Relaxed structures from a DFT study of Ti on Si's site near the interface of pseudomorphic Si0.75Ge0.25 on Si(001)

They can include metastable forms and reference structures, such as a clean host or a free molecule. Learned potentials proposed many of the starting structures, and made any amorphous part.

A periodic cell (Ge30Si209Ti, charge +2), relaxed in HSE06:
240
Lattice="12.174 0 0 0 12.174 0 0 0 32.9198" pbc="T T T"
Si 7.919 0.6 0.682
Si 11.567 1.856 0.686
Si 3.041 3.032 0.705
Si 6.683 4.29 0.684
Ge 10.348 5.477 0.71
Si 1.833 6.685 0.703
Si 5.473 7.928 0.702
Ge 9.124 9.136 0.709
Ge 0.634 10.308 0.684
Si 4.274 11.566 0.71
Si 6.113 6.112 2.048
Ge 0.019 0.027 2.079
Si 3.666 1.216 2.073
Ge 7.316 2.446 2.076
Si 10.975 3.634 2.099
Si 2.411 4.851 2.053
Si 9.758 7.313 2.116
Si 1.237 8.479 2.102
Si 4.863 9.74 2.082
Si 8.476 10.981 2.082
Ge 4.255 5.498 3.429
Si 7.919 6.713 3.43
Si 1.872 0.612 3.458
Si 5.476 1.797 3.453
Si 9.172 3.03 3.47
Si 0.609 4.277 3.451
Si 11.59 7.896 3.471
Si 3.046 9.138 3.458
Si 6.676 10.356 3.455
Ge 10.313 11.571 3.49
Si 6.097 0.006 4.831
Ge 8.542 4.88 4.845
Si 0.013 6.079 4.848
Si 3.618 7.321 4.831
Si 7.304 8.519 4.781
Si 10.985 9.714 4.822
Si 2.477 10.978 4.814
Si 9.729 1.247 4.888
Ge 1.218 2.437 4.859
Ge 4.878 3.628 4.867
Si 7.897 0.644 6.214
Si 10.395 5.465 6.244
Si 1.83 6.684 6.214
Ge 5.488 7.885 6.193
Ge 9.147 9.082 6.194
Ge 0.632 10.375 6.216
Si 4.269 11.622 6.189
Si 11.546 1.827 6.264
Si 3.04 3.05 6.275
Si 6.718 4.252 6.254
Si 0.01 0.037 7.642
Si 3.668 1.229 7.61
Si 7.316 2.441 7.611
Si 10.969 3.651 7.631
Si 2.441 4.88 7.609
Si 6.092 6.053 7.612
Si 9.733 7.245 7.609
Si 1.221 8.501 7.57
Ge 4.894 9.792 7.583
Ge 8.552 10.98 7.604
Si 1.853 0.632 8.986
Si 5.491 1.851 8.967
Si 9.14 3.027 8.988
Si 0.633 4.269 8.992
Si 4.272 5.444 8.972
Si 7.914 6.649 8.963
Ge 11.567 7.926 8.992
Ge 3.016 9.156 8.984
Si 6.72 10.362 8.988
Si 10.387 11.581 9.018
Si 8.493 4.841 10.334
Ge 6.128 0.029 10.371
Si 9.739 1.215 10.365
Si 1.256 2.46 10.354
Si 4.893 3.651 10.357
Si 0.035 6.073 10.368
Ge 3.686 7.277 10.382
Ge 7.317 8.504 10.357
Si 10.962 9.767 10.404
Si 2.383 10.989 10.371
Ge 11.606 1.79 11.746
Si 6.707 4.255 11.744
Ge 10.333 5.499 11.719
Si 7.96 0.629 11.786
Si 3.099 3.029 11.754
Si 1.834 6.721 11.782
Si 5.513 7.871 11.794
Si 9.127 9.182 11.757
Si 0.61 10.349 11.764
Ge 4.231 11.573 11.755
Si 2.285 4.811 13.014
Si 7.335 2.458 13.119
Si 5.987 6.014 13.13
Si 9.73 7.356 13.087
Si 1.232 8.541 13.134
Si 3.624 1.222 13.16
Ge 10.981 3.663 13.165
Ge 4.872 9.702 13.178
Si 8.53 10.974 13.155
Si 0.014 12.13 13.167
Si 1.83 0.565 14.521
Ge 5.492 1.83 14.53
Si 9.104 3.074 14.54
Si 7.944 6.719 14.482
Ge 11.545 7.953 14.518
Si 6.72 10.361 14.54
Si 10.35 11.559 14.517
Si 0.674 4.261 14.586
Si 3.019 9.1 14.562
Ti 5.718 5.966 15.62
Ge 9.722 1.222 15.917
Ge 1.241 2.391 15.942
Si 4.788 3.688 15.865
Si 8.518 4.889 15.912
Ge 0.006 6.093 15.947
Si 3.586 7.23 15.857
Si 7.307 8.534 15.906
Si 10.93 9.778 15.928
Si 2.416 10.933 15.907
Si 6.079 12.145 15.928
Si 7.877 0.58 17.297
Si 11.552 1.824 17.329
Si 3.078 3.048 17.328
Si 6.701 4.218 17.319
Si 10.318 5.474 17.321
Si 1.853 6.707 17.34
Si 5.445 7.967 17.305
Si 9.125 9.122 17.294
Si 0.592 10.356 17.285
Si 4.234 11.563 17.264
Si 3.647 1.2 18.66
Si 7.297 2.385 18.685
Si 10.94 3.649 18.67
Si 2.428 4.863 18.673
Si 6.075 6.095 18.658
Si 9.738 7.311 18.663
Si 1.202 8.538 18.659
Si 4.831 9.783 18.681
Si 8.505 10.944 18.661
Si 12.164 12.167 18.665
Si 1.815 0.606 20.02
Si 5.454 1.818 20.031
Si 9.121 3.042 20.029
Si 0.596 4.263 20.025
Si 4.248 5.477 20.024
Si 7.914 6.703 20.014
Si 11.563 7.915 20.024
Si 3.018 9.127 20.03
Si 6.689 10.341 20.024
Si 10.337 11.555 20.017
Si 9.727 1.205 21.38
Si 1.206 2.433 21.378
Si 4.864 3.653 21.386
Si 8.505 4.868 21.378
Si 12.167 6.088 21.382
Si 3.646 7.305 21.384
Si 7.288 8.517 21.383
Si 10.946 9.737 21.383
Si 2.428 10.962 21.386
Si 6.08 12.169 21.386
Si 7.907 0.602 22.743
Si 11.555 1.823 22.736
Si 3.031 3.046 22.737
Si 6.688 4.259 22.744
Si 10.338 5.479 22.735
Si 1.819 6.695 22.741
Si 5.468 7.911 22.745
Si 9.121 9.125 22.739
Si 0.6 10.347 22.74
Si 4.253 11.566 22.743
Si 12.166 0 24.098
Si 3.645 1.221 24.097
Si 7.299 2.431 24.099
Si 10.947 3.651 24.094
Si 2.427 4.87 24.099
Si 6.08 6.085 24.102
Si 9.731 7.301 24.098
Si 1.211 8.522 24.098
Si 4.864 9.74 24.101
Si 8.515 10.951 24.101
Si 1.819 0.612 25.455
Si 5.472 1.825 25.455
Si 9.125 3.04 25.456
Si 0.6 4.261 25.454
Si 4.254 5.477 25.457
Si 7.909 6.692 25.458
Si 11.559 7.912 25.456
Si 3.038 9.132 25.456
Si 6.69 10.345 25.459
Si 10.343 11.563 25.458
Si 6.081 0 26.815
Si 9.736 1.217 26.818
Si 1.213 2.438 26.815
Si 4.866 3.651 26.814
Si 8.516 4.864 26.816
Si 12.168 6.087 26.815
Si 3.648 7.305 26.811
Si 7.303 8.519 26.815
Si 10.954 9.738 26.816
Si 2.432 10.961 26.812
Si 7.907 0.608 28.173
Si 11.564 1.829 28.175
Si 3.042 3.045 28.172
Si 6.69 4.257 28.175
Si 10.342 5.473 28.172
Si 1.824 6.698 28.17
Si 5.476 7.909 28.167
Si 9.128 9.131 28.174
Si 0.609 10.349 28.17
Si 4.256 11.567 28.174
Si 0.005 0.002 29.529
Si 3.652 1.222 29.534
Si 7.298 2.432 29.535
Si 10.956 3.653 29.539
Si 2.437 4.874 29.529
Si 6.078 6.084 29.529
Si 9.733 7.3 29.526
Si 1.221 8.525 29.529
Si 4.872 9.736 29.523
Si 8.521 10.96 29.533
Si 1.829 0.61 30.892
Si 5.474 1.827 30.901
Si 9.125 3.04 30.892
Si 0.617 4.265 30.89
Si 4.256 5.48 30.897
Si 7.903 6.697 30.882
Si 11.564 7.908 30.875
Si 3.055 9.125 30.887
Si 6.691 10.35 30.886
Si 10.352 11.574 30.883
Si 8.497 4.868 32.234
Si 0.023 6.099 32.242
Si 7.277 8.516 32.238
Si 10.956 9.736 32.215
Si 2.478 10.961 32.236
Si 9.745 1.219 32.256
Si 1.223 2.439 32.251
Si 4.859 3.655 32.261
Si 3.653 7.305 32.264
Si 6.089 12.172 32.255

A periodic cell (Ge30Si209Ti, charge +1, net moment 1 μB), relaxed in HSE06:
240
Lattice="12.174 0 0 0 12.174 0 0 0 32.9198" pbc="T T T"
Si 7.916 0.599 0.684
Si 11.565 1.855 0.689
Si 3.039 3.031 0.708
Si 6.681 4.288 0.686
Ge 10.345 5.475 0.712
Si 1.831 6.684 0.706
Si 5.47 7.927 0.703
Ge 9.122 9.135 0.711
Ge 0.631 10.307 0.687
Si 4.272 11.565 0.712
Ge 0.015 0.025 2.084
Si 3.662 1.214 2.076
Ge 7.312 2.444 2.08
Si 10.971 3.632 2.103
Si 2.407 4.849 2.057
Si 6.108 6.11 2.051
Si 9.754 7.31 2.119
Si 1.233 8.478 2.106
Si 4.858 9.738 2.085
Si 8.472 10.98 2.085
Ge 4.25 5.496 3.434
Si 7.913 6.71 3.433
Si 1.868 0.609 3.463
Si 5.471 1.795 3.459
Si 9.167 3.029 3.475
Si 0.605 4.275 3.457
Si 11.585 7.894 3.474
Si 3.042 9.135 3.463
Si 6.671 10.353 3.458
Ge 10.307 11.569 3.495
Si 6.09 0.002 4.837
Si 3.612 7.319 4.837
Si 7.297 8.516 4.786
Si 10.977 9.709 4.826
Si 2.47 10.974 4.821
Si 9.722 1.245 4.893
Ge 1.214 2.433 4.865
Ge 4.871 3.625 4.874
Ge 8.535 4.879 4.851
Si 0.007 6.077 4.854
Si 7.888 0.641 6.22
Si 1.824 6.682 6.222
Ge 5.481 7.882 6.201
Ge 9.139 9.076 6.2
Ge 0.624 10.37 6.222
Si 4.263 11.616 6.198
Si 11.539 1.823 6.268
Si 3.032 3.049 6.284
Si 6.71 4.251 6.261
Si 10.387 5.464 6.25
Si 0.004 0.03 7.646
Si 3.66 1.224 7.617
Si 7.304 2.438 7.619
Si 10.965 3.648 7.632
Si 2.433 4.878 7.621
Si 6.08 6.05 7.621
Si 9.726 7.245 7.62
Si 1.211 8.498 7.58
Ge 4.883 9.784 7.597
Ge 8.543 10.975 7.609
Si 1.841 0.634 8.991
Si 5.477 1.853 8.979
Si 9.134 3.025 8.984
Si 0.617 4.267 8.997
Si 4.263 5.442 8.987
Si 7.902 6.647 8.971
Ge 11.561 7.914 9.005
Ge 3.006 9.142 9.001
Si 6.713 10.356 8.997
Si 10.38 11.569 9.022
Si 8.485 4.835 10.336
Ge 6.119 0.026 10.376
Si 9.729 1.207 10.359
Si 1.273 2.465 10.357
Si 4.867 3.644 10.38
Si 0.043 6.074 10.385
Ge 3.657 7.263 10.409
Ge 7.311 8.5 10.374
Si 10.954 9.758 10.415
Si 2.378 10.988 10.372
Ge 11.609 1.774 11.721
Si 6.69 4.252 11.744
Ge 10.312 5.535 11.711
Si 7.955 0.627 11.787
Si 3.049 3.079 11.778
Si 1.819 6.65 11.815
Si 5.492 7.861 11.803
Si 9.131 9.159 11.78
Si 0.613 10.338 11.768
Ge 4.222 11.577 11.764
Si 3.624 1.253 13.14
Si 7.321 2.454 13.119
Ge 10.89 3.637 13.109
Si 6.11 6.05 13.126
Si 9.676 7.335 13.145
Si 1.254 8.52 13.117
Si 2.591 4.912 13.196
Ge 4.878 9.706 13.186
Si 8.527 10.97 13.152
Si 0.014 12.127 13.164
Si 1.844 0.566 14.503
Ge 5.471 1.861 14.535
Si 0.588 4.239 14.457
Si 7.875 6.697 14.531
Ge 11.553 7.959 14.491
Si 10.353 11.551 14.513
Si 9.078 3.071 14.551
Si 3.022 9.081 14.564
Si 6.728 10.364 14.55
Ti 2.706 4.961 15.7
Si 4.895 3.801 15.828
Si 3.715 7.233 15.841
Ge 9.719 1.216 15.907
Ge 1.217 2.396 15.922
Si 8.502 4.893 15.909
Ge 12.156 6.082 15.931
Si 7.3 8.526 15.903
Si 10.936 9.769 15.925
Si 2.438 10.935 15.896
Si 6.091 12.169 15.915
Si 7.88 0.596 17.308
Si 11.542 1.834 17.331
Si 3.12 3.002 17.34
Si 6.682 4.275 17.278
Si 10.306 5.456 17.315
Si 5.468 7.912 17.261
Si 9.119 9.129 17.276
Si 0.602 10.373 17.26
Si 4.263 11.545 17.255
Si 1.847 6.77 17.354
Si 7.297 2.445 18.638
Si 6.094 6.102 18.637
Si 9.734 7.313 18.646
Si 4.874 9.734 18.634
Si 3.685 1.159 18.68
Si 10.934 3.652 18.677
Si 2.441 4.869 18.678
Si 1.201 8.591 18.686
Si 8.513 10.947 18.652
Si -0.001 12.172 18.658
Si 1.82 0.61 20.017
Si 5.496 1.834 20.023
Si 9.109 3.039 20.024
Si 0.595 4.262 20.015
Si 4.281 5.488 20.014
Si 7.91 6.702 20.011
Si 11.553 7.913 20.016
Si 3.062 9.142 20.016
Si 6.691 10.343 20.011
Si 10.339 11.562 20.01
Si 9.733 1.213 21.374
Si 1.22 2.439 21.374
Si 4.868 3.656 21.377
Si 8.516 4.875 21.373
Si 0.004 6.094 21.375
Si 3.651 7.308 21.375
Si 7.303 8.524 21.375
Si 10.952 9.744 21.377
Si 2.439 10.961 21.38
Si 6.091 12.17 21.374
Si 7.913 0.605 22.738
Si 11.562 1.828 22.729
Si 3.043 3.049 22.735
Si 6.695 4.264 22.736
Si 10.346 5.479 22.73
Si 1.827 6.701 22.736
Si 5.479 7.914 22.734
Si 9.127 9.132 22.736
Si 0.607 10.35 22.733
Si 4.264 11.571 22.736
Si -0.001 0.004 24.091
Si 3.651 1.222 24.093
Si 7.304 2.434 24.092
Si 10.956 3.654 24.091
Si 2.433 4.874 24.095
Si 6.085 6.089 24.095
Si 9.74 7.305 24.092
Si 1.217 8.526 24.095
Si 4.87 9.741 24.092
Si 8.521 10.956 24.099
Si 1.825 0.614 25.452
Si 5.478 1.827 25.451
Si 9.13 3.043 25.451
Si 0.607 4.264 25.452
Si 4.26 5.48 25.453
Si 7.915 6.695 25.452
Si 11.564 7.915 25.453
Si 3.044 9.135 25.451
Si 6.694 10.347 25.454
Si 10.349 11.569 25.454
Si 6.084 0 26.811
Si 9.74 1.22 26.815
Si 1.217 2.44 26.813
Si 4.869 3.652 26.81
Si 8.52 4.867 26.811
Si 12.172 6.089 26.814
Si 3.651 7.307 26.808
Si 7.307 8.521 26.811
Si 10.958 9.742 26.813
Si 2.435 10.962 26.81
Si 7.91 0.609 28.17
Si 11.567 1.831 28.174
Si 3.046 3.046 28.171
Si 6.693 4.258 28.172
Si 10.345 5.475 28.171
Si 1.827 6.7 28.169
Si 5.479 7.91 28.165
Si 9.131 9.133 28.172
Si 0.612 10.351 28.169
Si 4.259 11.568 28.173
Si 0.006 0.003 29.528
Si 3.653 1.222 29.534
Si 7.299 2.432 29.533
Si 10.957 3.655 29.539
Si 2.437 4.874 29.528
Si 6.079 6.084 29.528
Si 9.734 7.301 29.525
Si 1.222 8.526 29.529
Si 4.873 9.736 29.522
Si 8.521 10.96 29.532
Si 1.829 0.61 30.893
Si 5.475 1.827 30.901
Si 9.125 3.04 30.891
Si 0.617 4.265 30.89
Si 4.257 5.48 30.897
Si 7.903 6.697 30.882
Si 11.565 7.908 30.875
Si 3.055 9.125 30.887
Si 6.692 10.35 30.886
Si 10.352 11.574 30.884
Si 8.495 4.867 32.235
Si 0.021 6.098 32.243
Si 7.275 8.515 32.239
Si 10.954 9.735 32.217
Si 2.477 10.961 32.237
Si 9.744 1.219 32.257
Si 1.221 2.438 32.252
Si 4.857 3.654 32.262
Si 3.651 7.305 32.265
Si 6.088 12.171 32.256

A periodic cell (Ge30Si209Ti, charge +1, net moment 1 μB), relaxed in HSE06:
240
Lattice="12.174 0 0 0 12.174 0 0 0 32.9198" pbc="T T T"
Si 7.914 0.597 0.683
Si 11.563 1.853 0.689
Si 3.036 3.029 0.708
Si 6.678 4.286 0.686
Ge 10.342 5.472 0.712
Si 1.829 6.682 0.706
Si 5.468 7.925 0.703
Ge 9.12 9.133 0.711
Ge 0.629 10.305 0.688
Si 4.269 11.564 0.712
Ge 0.012 0.024 2.084
Si 3.658 1.213 2.077
Ge 7.309 2.442 2.079
Si 10.968 3.63 2.104
Si 2.404 4.847 2.057
Si 6.105 6.108 2.05
Si 9.75 7.307 2.117
Si 1.23 8.475 2.106
Si 4.854 9.737 2.084
Si 8.469 10.978 2.085
Ge 4.247 5.495 3.434
Si 7.91 6.708 3.433
Si 1.863 0.609 3.464
Si 5.468 1.794 3.458
Si 9.163 3.025 3.475
Si 0.602 4.273 3.457
Si 11.581 7.89 3.473
Si 3.039 9.134 3.463
Si 6.667 10.352 3.457
Ge 10.304 11.567 3.494
Si 6.088 0.001 4.836
Si 3.608 7.317 4.837
Si 7.292 8.515 4.783
Si 10.973 9.705 4.824
Si 2.467 10.973 4.82
Si 9.718 1.242 4.894
Ge 1.207 2.433 4.868
Ge 4.868 3.623 4.874
Ge 8.531 4.876 4.85
Si 0.003 6.074 4.854
Si 7.885 0.637 6.222
Si 10.382 5.46 6.249
Si 1.821 6.679 6.221
Ge 5.478 7.88 6.201
Ge 9.132 9.077 6.196
Ge 0.619 10.365 6.217
Si 4.26 11.616 6.196
Si 11.531 1.824 6.271
Si 3.029 3.046 6.283
Si 6.707 4.248 6.261
Si 12.171 0.025 7.639
Si 3.655 1.222 7.617
Si 7.303 2.435 7.618
Si 10.955 3.649 7.641
Si 2.428 4.875 7.619
Si 6.077 6.047 7.621
Si 9.717 7.244 7.611
Si 1.209 8.495 7.578
Ge 4.881 9.786 7.593
Ge 8.538 10.97 7.614
Si 1.832 0.624 8.982
Si 5.477 1.851 8.976
Si 9.121 3.027 8.998
Si 0.615 4.262 8.998
Si 4.26 5.439 8.986
Si 7.902 6.643 8.969
Ge 11.549 7.915 8.992
Ge 3.007 9.143 8.996
Si 6.706 10.35 9.001
Si 10.375 11.576 9.023
Ge 6.116 0.024 10.375
Si 9.731 1.212 10.37
Si 1.255 2.448 10.35
Si 4.867 3.64 10.376
Si 8.471 4.84 10.352
Si 0.03 6.078 10.372
Ge 3.66 7.265 10.403
Ge 7.3 8.488 10.375
Si 10.956 9.761 10.406
Si 2.374 10.985 10.371
Ge 11.596 1.795 11.744
Ge 10.326 5.485 11.717
Si 7.949 0.631 11.787
Si 3.05 3.048 11.751
Si 6.675 4.266 11.764
Si 1.812 6.669 11.789
Si 5.497 7.843 11.815
Si 9.122 9.177 11.76
Si 0.608 10.338 11.77
Ge 4.22 11.574 11.761
Si 3.61 1.239 13.145
Si 7.314 2.458 13.121
Si 2.445 4.856 13.104
Si 9.747 7.353 13.085
Si 1.247 8.519 13.12
Ge 10.978 3.661 13.182
Si 5.946 6 13.196
Ge 4.868 9.697 13.177
Si 8.528 10.975 13.154
Si 0.014 12.131 13.161
Si 1.833 0.564 14.516
Ge 5.468 1.855 14.529
Si 9.091 3.074 14.527
Si 0.69 4.263 14.522
Si 7.963 6.729 14.481
Ge 11.564 7.947 14.518
Si 6.718 10.367 14.538
Si 10.354 11.559 14.513
Si 3.028 9.073 14.565
Ti 5.834 6.003 15.695
Si 4.807 3.754 15.843
Si 3.646 7.192 15.836
Ge 9.727 1.228 15.909
Ge 1.246 2.413 15.918
Si 8.54 4.889 15.916
Ge 0.035 6.071 15.926
Si 7.325 8.549 15.912
Si 10.943 9.777 15.921
Si 2.425 10.923 15.894
Si 6.076 12.163 15.917
Si 7.883 0.583 17.288
Si 11.567 1.831 17.314
Si 3.096 3.064 17.297
Si 6.719 4.213 17.329
Si 10.345 5.477 17.31
Si 1.883 6.706 17.311
Si 5.456 7.985 17.317
Si 9.142 9.129 17.293
Si 0.605 10.358 17.277
Si 4.239 11.567 17.255
Si 3.655 1.216 18.639
Si 1.221 8.532 18.639
Si 0 -0.001 18.653
Si 7.313 2.383 18.689
Si 10.953 3.65 18.663
Si 2.439 4.866 18.658
Si 6.094 6.102 18.664
Si 9.754 7.311 18.655
Si 4.843 9.797 18.684
Si 8.515 10.95 18.656
Si 1.827 0.614 20.006
Si 5.46 1.82 20.024
Si 9.137 3.044 20.027
Si 0.61 4.266 20.016
Si 4.258 5.479 20.017
Si 7.931 6.707 20.012
Si 11.58 7.917 20.012
Si 3.026 9.13 20.023
Si 6.701 10.349 20.024
Si 10.349 11.561 20.01
Si 6.089 0.001 21.384
Si 9.739 1.208 21.378
Si 1.216 2.436 21.37
Si 4.872 3.656 21.379
Si 8.516 4.87 21.375
Si 0.003 6.09 21.374
Si 3.655 7.308 21.378
Si 7.3 8.521 21.38
Si 10.958 9.739 21.373
Si 2.435 10.968 21.375
Si 7.916 0.607 22.74
Si 11.567 1.826 22.733
Si 3.04 3.048 22.732
Si 6.696 4.261 22.739
Si 10.349 5.481 22.73
Si 1.827 6.697 22.735
Si 5.477 7.913 22.739
Si 9.133 9.129 22.734
Si 0.608 10.351 22.733
Si 4.26 11.567 22.738
Si -0.001 0.001 24.095
Si 3.651 1.222 24.093
Si 7.306 2.433 24.097
Si 10.955 3.652 24.091
Si 2.433 4.871 24.094
Si 6.086 6.086 24.098
Si 9.739 7.303 24.094
Si 1.218 8.525 24.092
Si 4.87 9.741 24.096
Si 8.522 10.954 24.097
Si 1.825 0.613 25.452
Si 5.477 1.826 25.452
Si 9.132 3.042 25.454
Si 0.606 4.263 25.451
Si 4.259 5.477 25.453
Si 7.914 6.693 25.454
Si 11.565 7.914 25.452
Si 3.042 9.133 25.452
Si 6.695 10.346 25.455
Si 10.348 11.566 25.455
Si 6.084 -0.001 26.812
Si 9.739 1.218 26.816
Si 1.216 2.438 26.813
Si 4.869 3.651 26.811
Si 8.519 4.865 26.814
Si 12.172 6.088 26.813
Si 3.65 7.305 26.808
Si 7.306 8.52 26.812
Si 10.957 9.739 26.813
Si 2.435 10.96 26.81
Si 7.909 0.608 28.171
Si 11.566 1.829 28.175
Si 3.044 3.045 28.171
Si 6.692 4.256 28.173
Si 10.345 5.474 28.171
Si 1.826 6.698 28.169
Si 5.478 7.909 28.165
Si 9.13 9.131 28.172
Si 0.611 10.349 28.169
Si 4.258 11.566 28.173
Si 0.004 0.001 29.528
Si 3.651 1.22 29.534
Si 7.297 2.43 29.534
Si 10.955 3.653 29.539
Si 2.436 4.873 29.528
Si 6.077 6.083 29.528
Si 9.733 7.3 29.526
Si 1.221 8.524 29.529
Si 4.872 9.734 29.522
Si 8.52 10.959 29.532
Si 1.827 0.608 30.893
Si 5.473 1.826 30.901
Si 9.123 3.038 30.891
Si 0.616 4.264 30.89
Si 4.255 5.479 30.898
Si 7.901 6.695 30.882
Si 11.563 7.906 30.876
Si 3.054 9.124 30.887
Si 6.69 10.348 30.887
Si 10.351 11.572 30.884
Si 8.493 4.865 32.235
Si 0.019 6.096 32.243
Si 7.273 8.514 32.239
Si 10.952 9.734 32.217
Si 2.474 10.959 32.237
Si 9.742 1.217 32.257
Si 1.219 2.436 32.252
Si 4.855 3.652 32.262
Si 3.648 7.303 32.265
Si 6.085 12.169 32.256
